DFT results

r2SCAN ΔSCF gives a metal with a share of the trapped electrons at interstitial H (charge -1; with two electrons trapped on metals) in amorphous In-Ga-Zn oxide (In:Ga:Zn = 2:1:3) (remark: not checked against measurements; a learned potential made the glass; without the cell's charged background, about 0.2 eV higher per unit of positive charge; some sites may ionize in a larger cell; some sites aren't minima in HSE06; most sites include a lasting rearrangement of the glass; most sites are probably less stable than at charge +1) a core-level In 3d binding-energy shift (relative to its element's mean in the defect-free film, mean over 29 sites where that is In) of -0.43 eV, a core-level In 3d binding-energy shift (relative to its element's mean in the defect-free film, lowest of 29 sites where that is In) of -1.04 eV, a core-level In 3d binding-energy shift (relative to its element's mean in the defect-free film, highest of 29 sites where that is In) of 0.17 eV, a core-level In 3d binding-energy shift (relative to its element's mean in the defect-free film, mean over the 6 sites where it's bonded to 3 O) of -0.33 eV, a core-level In 3d binding-energy shift (relative to its element's mean in the defect-free film, mean over the 15 sites where it's bonded to 4 O) of -0.32 eV and a core-level In 3d binding-energy shift (relative to its element's mean in the defect-free film, mean over the 7 sites where it's bonded to 5 O) of -0.71 eV.

LAK ΔSCF on r2SCAN geometries predicts that a metal with a share of the trapped electrons at interstitial H (charge -1; with two electrons trapped on metals) in amorphous InGaZnO4 (cooled at 3 K/ps) (remark: not checked against measurements; a learned potential made the glass; without the cell's charged background, about 0.2 eV higher per unit of positive charge; most sites may ionize in a larger cell; some sites aren't minima in HSE06; most sites include a lasting rearrangement of the glass; most sites are probably less stable than at charge +1) has a core-level In 3d binding-energy shift (relative to its element's mean in the defect-free film, mean over 33 sites where that is In) of -0.50 eV, a core-level In 3d binding-energy shift (relative to its element's mean in the defect-free film, lowest of 33 sites where that is In) of -1.26 eV, a core-level In 3d binding-energy shift (relative to its element's mean in the defect-free film, highest of 33 sites where that is In) of -0.02 eV, a core-level In 3d binding-energy shift (relative to its element's mean in the defect-free film, mean over the 8 sites where it's bonded to 3 O) of -0.56 eV, a core-level In 3d binding-energy shift (relative to its element's mean in the defect-free film, mean over the 18 sites where it's bonded to 4 O) of -0.43 eV and a core-level In 3d binding-energy shift (relative to its element's mean in the defect-free film, mean over the 7 sites where it's bonded to 5 O) of -0.61 eV.